{"formula": "tetragonal Ca-Pd-Pt compound Ca₂PdPt", "sg": "P4/mmm", "xc": "r2SCAN meta-GGA", "E_form [eV/atom]": -0.8}